pristine W(100), one impact of a neutral 8 eV He atom, normally incident, aimed 1.19 Å from a top-layer W atom and 1.11 Å from one 1.5 Å deep, substrate temperature 0 K, depths relative to the highest substrate atom, negative above it | r²SCAN molecular dynamics (remark: one trajectory, not a mean) | depth of the projectile (at 24 fs) -0.05 Å | depth of the projectile (at 33.9 fs) -0.20 Å | depth of the projectile (at 46.2 fs) -1.41 Å | depth of the projectile (at 56.7 fs) -2.89 Å | depth of the projectile (at 63.5 fs) -3.90 Å
pristine Pt(111), one impact of a neutral 14.3 eV Xe atom, projectile launched 45° from the normal, aimed to miss one top-layer platinum atom by 1.08 Å and another by 1.87 Å, 0 K substrate, depths taken from the highest host atom, negative above it | r²SCAN molecular dynamics (remark: one trajectory, not a mean) | depth of the projectile (at 90.7 fs) -1.60 Å | depth of the projectile (at 94.8 fs) -1.56 Å | depth of the projectile (at 133.6 fs) -1.94 Å | depth of the projectile (at 173.5 fs) -2.67 Å | depth of the projectile (at 232.6 fs) -3.80 Å | depth of the projectile (at 272.2 fs) -4.56 Å
Br-Si(100)(2×1) with one Si-Br bond on each dimer atom, one impact of a neutral 50 eV Ar atom, incident at 75° from the normal, on a line that passes 1.68 Å from Br 2.1 Å above the top and 0.29 Å from Br 2.1 Å above the top, slab at 0 K, depths below the host's highest atom, negative above it | r²SCAN molecular dynamics (remark: one trajectory, not a mean) | depth of the projectile (at 0.8 fs) -5.53 Å | depth of the projectile (at 5 fs) -5.36 Å | depth of the projectile (at 9.2 fs) -5.19 Å | depth of the projectile (at 13.4 fs) -5.02 Å | depth of the projectile (at 17.6 fs) -4.86 Å | depth of the projectile (at 21.7 fs) -4.69 Å